When CsCl-type MnPd ((001)-plane biaxial strain: +2.4%) is calculated with WC (remark: not the ground state), the density of states within about 0.2 eV of the Fermi level is 0.473 states/eV per atom, the mean Fermi velocity is 5.750 10⁵ m/s, the spin polarisation near the Fermi level is -43.21 %, the largest spin moment on one atom is 3.795 μB, the magnetocrystalline anisotropy (positive for an easy axis) is 0.045 meV/atom and the magnetocrystalline anisotropy per volume (positive for an easy axis) is 0.493 MJ/m³. As measured, unstrained MnPd (P4/mmm) has an ordered moment of 4.4 μB (for Mn, neutron diffraction).